DFT results

Task: estimate the r2SCAN result for Ag$_{3}$Hg$_{2}$In$_{3}$Te$_{6}$Se$_{2}$ (P1).
Answer: average distance d$_{avg}$ from Se to the 4 nearest atoms 2.675 angstrom

Task: estimate the r2SCAN result for Li2In4Bi2Se3S (C2).
Answer: average distance d$_{avg}$ from Se to the 4 nearest atoms 2.623 angstrom and average distance d$_{avg}$ from S to the 4 nearest atoms 2.510 angstrom